When the (001) surface of Ac3Cu4Ge4 (space group Immm) is calculated with r²SCAN, the surface energy γ is 1.12 J/m².
We ran r²SCAN on the (100) InAl3P4 surface (space group P-43m, no. 215) and found that its surface energy γ is 1.29 J/m².
When the (211) surface of SnGe25Si14 (space group P-4) is calculated with r²SCAN (remark: may be polar), the surface energy γ is 1.36 J/m².
When the (041) KCu5Si3 surface (space group Cmcm, no. 63) is calculated with r²SCAN, the surface energy γ is 0.94 J/m².
We ran r²SCAN+rVV10 on the (10-18) Ga2GeTe2 surface (space group P-3m1, no. 164) (remark: may be polar) and found that its surface energy γ is 0.54 J/m².
When the (110) MgHg2ZnSe4 surface (space group I-4, no. 82) is calculated with r²SCAN+rVV10, the surface energy γ is 0.44 J/m².
We ran r²SCAN on the (112) YPdAu surface (space group I4mm, no. 107) and found that its surface energy γ is 1.20 J/m².
When the (112) LaAgTa2O7 surface (space group P4_122, no. 91) is calculated with r²SCAN, the surface energy γ is 1.35 J/m².
We ran r²SCAN+U+rVV10 on a (001)-oriented surface of Cu13O12(O2) (space group P-1, no. 2) and found that its surface energy γ is 0.46 J/m².
When the (1-10) Y5Ge4Se14 surface (space group P1, no. 1) is calculated with r²SCAN+rVV10, the surface energy γ is 0.53 J/m².
When the (0001) Ta3InC2S2 surface (space group P6_3/mmc, no. 194) is calculated with r²SCAN, the surface energy γ is 0.31 J/m².
We ran r²SCAN on the (103) V5Mn4Fe2 surface (space group I4/mmm, no. 139) and found that its surface energy γ is 2.49 J/m².
When the (130) Ca3Pb2SnTe6 surface (space group C2/m, no. 12) is calculated with r²SCAN+rVV10, the surface energy γ is 0.50 J/m².
We ran r²SCAN on the (100) Nb3Se2S4 surface (space group P4_2/n, no. 86) and found that its surface energy γ is 0.38 J/m².
When the (10-17) Li3Rh3Pd2In2 surface (space group R-3m, no. 166) is calculated with r²SCAN, the surface energy γ is 1.45 J/m².
When the (100) KNaAgSbS4 surface (space group I-4, no. 82) is calculated with r²SCAN+rVV10 (remark: perhaps lowered by a distortion), the surface energy γ is 0.34 J/m².
When the (01-12) surface of Mg3Cd(O2)F6 (space group R-3) is calculated with r²SCAN+rVV10, the surface energy γ is 0.87 J/m².
When the (10-14) surface of LiSbTe2 (space group R-3m) is calculated with r²SCAN+rVV10, the surface energy γ is 0.33 J/m².
When the (021) surface of NbPtAl (space group Cmcm) is calculated with r²SCAN, the surface energy γ is 2.27 J/m².
When the (001) MgNi2Ge surface (space group Pnma, no. 62) (no spin) is calculated with r²SCAN, the surface energy γ is 1.39 J/m².
We ran r²SCAN on the (101) Ti2CoAl2Si surface (space group Cmcm, no. 63) and found that its surface energy γ is 1.98 J/m².
We ran r²SCAN on the (010) Ba3Hg(PF6)8 surface (space group Amm2, no. 38) and found that its surface energy γ is 0.27 J/m².
We ran r²SCAN on the (100) LuZr2Pt3Sn2Bi surface (space group Imm2, no. 44) and found that its surface energy γ is 1.63 J/m².
When the (0001) Sc2TlB3 surface (space group P-6m2, no. 187) is calculated with r²SCAN, the surface energy γ is 0.43 J/m².